compound & space group & functional & magnetization M [Bohr magnetons per atom] \\
\hline
zircon-type scandium vanadate & - & r2SCAN+rVV10 & 0.0 \\
Ba$_2$Al$_2$Br & P6$_3$/mmc, hexagonal & r2SCAN+rVV10 & 0.0 \\
Cd(C$_6$H$_6$PO$_2$)Cl·H$_2$O & C2/c, monoclinic & r2SCAN+rVV10 & 0.0 \\
ZrMnPt6 & P4/mmm & r²SCAN & 0.6 \\
LaAg$_8$Al$_4$ & I4/mmm, tetragonal & r²SCAN & 0.0 \\
Hf$_3$Ni$_4$Si$_4$ & Immm, orthorhombic & r²SCAN & 0.0 \\
Cd$_3$SbBr$_2$Cl & Pm, monoclinic & r2SCAN+rVV10 & 0.0 \\
As$_{16}$S$_{17}$ & P1, triclinic & r2SCAN+rVV10 & 0.0 \\